compound & space group & case & functional & average nearest-neighbor distance [Å] & separation of the film's two opposite outermost atomic planes [Å] & shortest nearest-neighbor distance [Å] \\
\hline
PtNi$_5$ & P4/mmm & (101) slab, t$_{film}$ = 12.5 Å & DFT (r2SCAN) & 2.429 & 11.32 & 2.379 \\